Calculated properties

harmonic transition-state theory on RPBE//rev-vdW-DF2 gives the reaction HCOOH* + I* → HCOO* + HI* on Mo(110) precovered with 5.3 I per nm² (surface cell area 1.12 nm²) (remark: the layer rearranges into a higher form than its reference, and a lower one may exist) a 200 °C forward rate constant per site at unit coverages, log10(k/s⁻¹) of 3.8, a 300 °C forward rate constant per site at unit coverages, log10(k/s⁻¹) of 5.7, a 400 °C forward rate constant per site at unit coverages, log10(k/s⁻¹) of 7.0 and a log10 kb (s⁻¹ per site, unit coverages) at 300 °C of 7.0.